Simulation summary

## Ca2Rh4SnSb3 [P-4m2]
DFT (r2SCAN) results
(ρλ)_max (worst transport axis): 42.5 ×10⁻¹⁶ Ω m²

## SrCuGaGe2 [I-4m2]
DFT (r2SCAN) results
(ρλ)_max (worst transport axis): 40.8 ×10⁻¹⁶ Ω m²